First-principles data

FeIrAl2 (#123) by DFT (r2SCAN) → atomic volume 13.1 Å^3/atom
K(H2SeO3)(HSeO3) (#14) by r2SCAN+rVV10 → atomic volume 12.6 Å^3/atom
SrAuSn4 (#63) by DFT (r2SCAN) → atomic volume 27.7 Å^3/atom
TlMnPaO6 (P312) by DFT (r2SCAN) → atomic volume 12.7 Å^3/atom
ZrGa3Al2 (Cmmm) by DFT (r2SCAN) → atomic volume 16.9 Å^3/atom
BaPtAg2 (#160) by DFT (r2SCAN) → atomic volume 25.9 Å^3/atom
Y2Pd4Ga3Ge (#115) by DFT (r2SCAN) → atomic volume 18.3 Å^3/atom
Ba2GdUO6 (#12) by r2SCAN+U → atomic volume 16.8 Å^3/atom
MnP2S8 (#2) by r2SCAN+rVV10 → atomic volume 22.0 Å^3/atom
CaRh6Sb4 (#187) by DFT (r2SCAN) → atomic volume 18.1 Å^3/atom
Ca3Pt2As3 (Cmcm) by DFT (r2SCAN) → atomic volume 21.9 Å^3/atom
Ta14NbMo (#65) by DFT (r2SCAN) → atomic volume 17.9 Å^3/atom